DFT results

20 µm thick 2H-SiC layer with a doping concentration of 4 × 10¹⁵ cm⁻³ by Quantum ESPRESSO (PBE) (remark: an upper limit) -> log10 of the tunnelling current at breakdown -20 A/cm²